Computed values

When Ba2ZrS4 (space group I4/mmm) is calculated with r2SCAN+rVV10 shifted to the HSE06 gap, the no(589 nm) is 2.80 and the index of refraction for c-polarized light (589 nm) is 2.77.
When RbMnRhCl6 (space group P312) is calculated with r2SCAN+U+rVV10 shifted to the HSE06 gap, the no(589 nm) is 1.89 and the index of refraction for c-polarized light (589 nm) is 1.84.
When Rb2HfI2Cl4 (space group I4/mmm, No. 139) is calculated with r2SCAN shifted to the HSE06 gap + SOC, the no(589 nm) is 1.87 and the index of refraction for c-polarized light (589 nm) is 1.99.
When PaV3O6 (space group R3, No. 146) is calculated with r2SCAN+U shifted to the HSE06 gap, the no(589 nm) is 2.84 and the index of refraction for c-polarized light (589 nm) is 2.18.